Computed values

## AlxGa1−xSb (x = 0.1875)–InAs1−xSbx (x = 0.25) heterointerface grown on GaSb(001)
HSE06 with spin–orbit coupling results
Ec(second layer) - Ec(first layer): -0.966 eV
Ev(first layer) - Ev(second layer): 0.225 eV
computed Eg(first layer): 0.800 eV
computed Eg(second layer): 0.059 eV

## α-Al(111) covered by ferroelectric orthorhombic HfO2(210)
r²SCAN+rVV10 results
remark: an idealized interface; this method failed its lab check
inverse interface capacitance (electronic and ionic response): -0.7 m²/F
interface contribution to EOT (relaxed ions): -0.2 angstrom

## tetragonal BaTiO3(110) covered by cubic Cs2PtCl6(110)
r²SCAN+rVV10 results
ideal work of separation: 0.49 J/m²
minimum interfacial distance: 2.89 angstrom
interface dipole potential: -0.15 eV

## film of amorphous Zr0.6Ga0.4O1.8 on Si
r²SCAN results
remark: a learned potential made the glass; this method failed its lab check
density ρ of the insulating film: 5.222 g/cc
ion-clamped dielectric constant of the insulator: 4.176

## Cu(001) coating on TaN-terminated ε-TaN-structured TaN(0001)
r²SCAN+rVV10 results
ideal work of separation: 2.30 J/m²
work of adhesion (capped at twice the metal surface energy): 2.30 J/m²
contact angle: 82 degrees
film–substrate separation: 1.99 angstrom

## tetragonal LaCuOS(001) covered by bcc Mo(110)
r²SCAN+rVV10 results
minimum interfacial distance: 2.49 angstrom
interface dipole potential: 1.47 eV

## crystalline Pt3Mg on top of amorphous Al2O3
r²SCAN results
remark: a learned potential made the glass; this method failed its lab check
Φm,eff: 5.379 eV

## TiAl(101) coating on WO3(−101)
r²SCAN+rVV10 with HSE06 band edges results
n-type SBH: -0.04 eV

## I-42d CuInSe2(101) on I-42d CuAlSe2(101)
r²SCAN+rVV10 results
work of separation W_sep: 1.22 J/m²
minimum distance across the interface: 2.38 angstrom
interface dipole energy: -0.19 eV

## cubic CoSi2(111) covered by hexagonal V2AlC(0001)
r²SCAN+rVV10 results
ideal work of separation: 4.62 J/m²
minimum interfacial distance: 2.31 angstrom
contact potential: -0.25 eV

## Lu5Si3/4H-SiC(0001)
r²SCAN with HSE06 band edges results
remark: this method failed its lab check
n-type SBH: 1.37 eV
p-type SBH: 1.76 eV

## PtTe/6H-SiC(0001)
r²SCAN results
specific interface energy γi: 0.59 J/m²

## Pt3Sn(111) coating on LiTaO3(10−10)
r²SCAN+rVV10 results
film–substrate separation: 2.04 angstrom

## Al(111) on GaN(11−20) (wurtzite structure)
r²SCAN+rVV10 with HSE06 band edges results
n-type SBH: 0.98 eV
lab value: Al on GaN: Schottky barrier for electrons = 0.8 eV (n-type, chemically cleaned, air-exposed, SXPS)

## Pm-3m ZrIr3(100) on Fm-3m TiC(100)
r²SCAN+rVV10 results
ideal work of separation: 3.90 J/m²
minimum interfacial distance: 2.05 angstrom
contact potential: 0.50 eV

## YRh5/ZnO(0001)
r²SCAN with HSE06 band edges results
remark: this method failed its lab check
n-type SBH: -0.56 eV
p-type SBH: 3.06 eV

## Ru2Si/Si(001), with Pt segregated at the interface
r²SCAN with HSE06 band edges results
remark: this method failed its lab check
n-type SBH: 0.78 eV
p-type SBH: 0.34 eV

## X1-La2SiO5(100) covered by orthorhombic Cd2GeAs4(001)
r²SCAN+rVV10 results
ideal work of separation: 0.51 J/m²
minimum interfacial distance: 2.23 angstrom
interface dipole potential: 1.23 eV

## InP/In0.1875Al0.8125As on InP(001)
HSE06 with spin–orbit coupling results
Ec(second layer) - Ec(first layer): 0.479 eV
Ev(first layer) - Ev(second layer): -0.110 eV
computed Eg(first layer): 1.384 eV
computed Eg(second layer): 1.753 eV

## AlAs1−xPx (x = 0.9375)–GaP heterointerface grown on GaP(110)
HSE06 with spin–orbit coupling results
Ec(second layer) - Ec(first layer): 0.611 eV
Ev(first layer) - Ev(second layer): -0.511 eV
computed Eg(first layer): 2.119 eV
computed Eg(second layer): 2.218 eV

## a-SiO2/mostly crystalline HfO2 interface with a 50/50 Cs/Te mixed-oxide layer
r²SCAN with HSE06's opening results
remark: a learned potential made the glass
computed slab Eg: 3.993 eV

## orthorhombic Pd3B(010)/orthorhombic LaInO3(110) stack
r²SCAN+rVV10 with HSE06 band edges results
remark: this method failed a lab check: a barrier's change between two metals on one substrate
n-type SBH: 2.09 eV
p-type SBH: 2.26 eV

## La(001) on Ta2O5(100) (B-type pentoxide structure)
r²SCAN+rVV10 results
remark: this method failed its lab check
ideal work of separation: 2.28 J/m²
work of adhesion (capped at twice the metal surface energy): 1.68 J/m²
contact angle: 0 degrees

## hexagonal TaSi2(0001) covered by D03 Fe3Al(111)
r²SCAN+rVV10 results
ideal work of separation: 4.58 J/m²
minimum interfacial distance: 2.28 angstrom
contact potential: -0.37 eV

## film of amorphous Ga0.6P0.4O1.9 on GaN
r²SCAN with hybrid band edges results
remark: a learned potential made the glass; this method failed a lab check: barrier for electrons
electron tunneling barrier: 2.202 eV

## ZrC/InAlAs2(001)
r²SCAN with HSE06 band edges results
remark: this method failed a lab check: a barrier's change between two contacts on one III–V crystal; this method failed a lab check: a barrier's change between two nitrides or other such compounds on Si or Ge
n-type SBH: 0.43 eV
p-type SBH: 0.93 eV

## Tl(0001) coating on Sr-terminated SrSnO3(010)
r²SCAN+rVV10 results
film–substrate separation: 2.93 angstrom

## Ti(0001) coating on ThO2(111)
r²SCAN+rVV10 results
film–substrate separation: 1.24 angstrom

## film of amorphous Sc0.8B0.2O1.5 on 4H-SiC
r²SCAN with hybrid band edges results
remark: a learned potential made the glass
hole tunneling barrier: 2.213 eV

## WNi4/O-terminated diamond(001)
r²SCAN results
specific interface energy γi: -0.96 J/m²

## rhombohedral MoS2(0001)/tetragonal Cu2ZnSiTe4(110)
r²SCAN+rVV10 with HSE06 band edges results
Ev(film) - Ev(substrate): -0.67 eV
Ec(film) - Ec(substrate): -0.14 eV

## hexagonal TaSi2(0001) covered by cubic YH2(111)
r²SCAN+rVV10 results
ideal work of separation: 2.39 J/m²
minimum interfacial distance: 1.93 angstrom
contact potential: -1.27 eV